Simulation summary

vdW-DF3-opt2 gives a (1 0 0) slab of YPdBi$_2$ [#129] (9.2 Å slab) (remark: doubtful: it includes the strain energy of another functional's geometry) a surface energy per unit area of 0.90 J/m2. r²SCAN predicts that a (0 0 1) slab of SrPdIn [#62] (16.9 Å slab) has a calculated VBM–CBM gap of 0.00 eV. DFT-LDA predicts that a substitutional palladium impurity at the silver site (next to 5 Ag and 7 Au) in Au$_7$Ag$_5$ [#12] (substituted fraction x = 1/15) has a DOS near E$_F$ (about ±0.4 eV) of 0.270 states/eV per atom. HSE gives a (11$\bar{2}$0) slab of Mg$_2$Cd$_3$S$_4$Te [#160] (6.3 Å slab) an average nearest-neighbour interatomic distance of 2.476 Å, a film thickness measured between the outermost atomic centers of 5.015 Å and a shortest nearest-neighbor distance of 2.367 Å. GGA-PBEsol predicts that a substitutional hafnium impurity at the tantalum site in TaW$_5$Mo$_3$ [#2] (substituted fraction x = 1/4) has a substitution energy E$_{sub}$ of 0.27 eV. GGA-PBEsol predicts that Sr$_2$Ag$_6$In [#164] has an incompressibility of 62 GPa. r²SCAN gives Sn substituting for Sb (site 2 of 4) in CdGa4Sb4Se [Cm] (1 in 12) a unit-cell edge length a of 7.500 Å, a b-axis lattice constant of 4.334 Å, a lattice parameter c of 17.93 Å, a ⟨d⟩ from the doped site to its 4 NNs of 2.624 Å and a relative change in mean atomic volume of 0.019 %. HSE gives AuAgF$_6$ [#149] a calculated largest E$_g$ near the Fermi energy of 2.541 eV and a calculated occupied-unoccupied gap of 2.541 eV.